* CuBaO$_{2}$ (Cmmm, no. 65), -0.8% uniaxial strain along [010]: PBEsol+DMFT largest persistent d-electron local moment in the paramagnet 0.786 Bohr magnetons, max. d-shell μ$_{inst}$ 0.918 Bohr magnetons